With PBE0-D3(BJ)//ωB97X-D3(BJ), we obtain for the entrance-channel complex of the gas-phase Al(CH3)3 + Br → Al(CH2)(CH3)2 + HBr abstraction (total electron spin 1/2) (remark: not checked against measurements) a ΔH(298 K) relative to separated reactants of -139.3 kJ mol⁻¹. Calculations on the pre-reaction complex of the gas-phase ligand exchange Ga(CH3)2F + Al(CH3)3 → Ga(CH3)3 + Al(CH3)2F (multiplicity: singlet) with PW6B95-D3(BJ)//ωB97X-D3(BJ) (remark: not checked against measurements) yield a ΔH(298 K) relative to separated reactants of -51.1 kJ mol⁻¹. Calculations on the product complex of the gas-phase protolysis Ta((CH3)3CN)(N(CH3)2)3 + N2H4 → Ta((CH3)3CN)(N(CH3)2)2(NH2NH) + HN(CH3)2 (multiplicity: singlet) with PBE0-D3(BJ)//ωB97X-D3(BJ) (remark: not checked against measurements) yield a ΔH(298 K) relative to separated reactants of -63.5 kJ mol⁻¹. Calculations on the product complex of the gas-phase ligand exchange Ir(acac)3 + BH3 → IrH(acac)2 + BH2OC(CH3)(CHC(CH3)(O)) (singlet; acac: acetylacetonate) with PW6B95-D3(BJ)//ωB97X-D3(BJ) (remark: not checked against measurements) yield a ΔH(298 K) relative to separated reactants of -152.4 kJ mol⁻¹. With ωB97M-V//ωB97X-D3(BJ), we obtain for the product complex of the gas-phase ligand exchange Sc(N(CH3)2)3 + Zn(C2H5)2 → Sc(N(CH3)2)2(C2H5) + Zn(N(CH3)2)(C2H5) (multiplicity: singlet) (remark: not checked against measurements) a ΔH(298 K) relative to separated reactants of -125.6 kJ mol⁻¹. Calculations on the product-side complex on the gas-phase ligand-exchange pathway from WCl5 + Ga(CH3)3 to W(CH3)Cl4 + Ga(CH3)2Cl (total electron spin 1/2) with ωB97M-V//ωB97X-D3(BJ) (remark: not checked against measurements; strong spin-orbit coupling is left out) yield a ΔH(298 K) relative to separated reactants of -135.0 kJ mol⁻¹. Calculations on the prereaction complex for gas-phase formation of MoH(C6H6)(OH)(CO)2 from Mo(C6H6)(CO)2 and H2O by oxidative addition (OA) (multiplicity: singlet) with PW6B95-D3(BJ)//ωB97X-D3(BJ) (remark: not checked against measurements) yield a ΔH(298 K) relative to separated reactants of -71.4 kJ mol⁻¹. With PW6B95-D3(BJ)//ωB97X-D3(BJ), we obtain for the pre-reaction complex of the gas-phase ligand exchange WH(O)F3 + AlH3 → WH2(O)F2 + AlH2F (multiplicity: singlet) (remark: not checked against measurements) a ΔH(298 K) relative to separated reactants of -109.6 kJ mol⁻¹.